First-principles data

## TaSrF7 [#11], (010) slab, film thickness 7.2 Å
HSE12s results
electron affinity: 3.02 eV